{"formula": "L10 MnIr", "sg": "P4/mmm", "case": "dilute Si solute", "xc": "DFT (r2SCAN)", "remark": "it replaces Mn", "E_sol at the solubility limit [eV]": 0.20, "ΔV on adding the solute [Å³ per solute atom]": -0.1}
{"formula": "orthorhombic CGeV3", "sg": "Cmcm, #63", "case": "Y at infinite dilution", "xc": "DFT (r2SCAN)", "remark": "it replaces V", "E_sol at the solubility limit [eV]": 2.89, "ΔV on adding the solute [Å³ per solute atom]": 13.9}
{"formula": "Fe4Pt", "sg": "I4/m", "case": "dilute Rh solute", "xc": "DFT (r2SCAN)", "remark": "it replaces Pt", "E_sol at the solubility limit [eV]": -0.04, "ΔV on adding the solute [Å³ per solute atom]": -1.1, "μ_solute [μB]": 1.0}
{"formula": "delta-NW", "case": "Mo at infinite dilution", "xc": "DFT (r2SCAN)", "remark": "it replaces W", "E_sol at the solubility limit [eV]": -0.45, "ΔV on adding the solute [Å³ per solute atom]": -0.1}
{"formula": "cubic MgPd2Sb", "sg": "Fm-3m, #225", "case": "Al at infinite dilution", "xc": "DFT (r2SCAN)", "remark": "it replaces Sb", "E_sol at the solubility limit [eV]": 0.27, "ΔV on adding the solute [Å³ per solute atom]": -8.3}
{"formula": "cubic CN7Ti8", "sg": "Fm-3m, #225", "case": "Sn at infinite dilution", "xc": "DFT (r2SCAN)", "remark": "it replaces Ti", "E_sol at the solubility limit [eV]": 4.59, "ΔV on adding the solute [Å³ per solute atom]": 6.5}
{"formula": "D88 Si3Ti5", "case": "Ta at infinite dilution", "xc": "DFT (r2SCAN)", "remark": "it replaces Ti", "E_sol at the solubility limit [eV]": 0.07, "ΔV on adding the solute [Å³ per solute atom]": -0.2}
{"formula": "cubic Ce3In", "sg": "Pm-3m, #221", "case": "Sr at infinite dilution", "xc": "DFT (r2SCAN)", "remark": "it replaces Ce", "E_sol at the solubility limit [eV]": 0.77, "ΔV on adding the solute [Å³ per solute atom]": 15.0, "μ_solute [μB]": 0.1}